Computed values

DFT (r2SCAN) predicts that Mo<sub>4</sub>V<sub>5</sub>Nb<sub>2</sub> in P-1 has a reflection dip wavelength λ<sub>dip</sub> of 410 nm and a dip reflectance of 55 %.
DFT (r2SCAN) gives GaMg in P4/mmm a reflection dip wavelength λ<sub>dip</sub> of 520 nm and a dip reflectance of 65 %.
DFT (r2SCAN) gives ZnCuBaP<sub>2</sub> in C2/m a reflection dip wavelength λ<sub>dip</sub> of 740 nm and a dip reflectance of 26 %.
DFT (r2SCAN) predicts that Ta2Se2S in P21/m has a reflection dip wavelength λ<sub>dip</sub> of 700 nm and a dip reflectance of 31 %.
DFT (r2SCAN) gives BaAg2InGe in Imm2 a reflection dip wavelength λ<sub>dip</sub> of 610 nm and a dip reflectance of 47 %.
DFT (r2SCAN) gives Ru<sub>2</sub>YAs<sub>2</sub> in I4/mmm a reflection dip wavelength λ<sub>dip</sub> of 530 nm and a dip reflectance of 41 %.
DFT (r2SCAN) gives Hg<sub>2</sub>Y in P6/mmm a reflection dip wavelength λ<sub>dip</sub> of 460 nm and a dip reflectance of 44 %.
DFT (r2SCAN) predicts that Ni<sub>2</sub>LaP<sub>2</sub> in I4/mmm has a reflection dip wavelength λ<sub>dip</sub> of 530 nm and a dip reflectance of 37 %.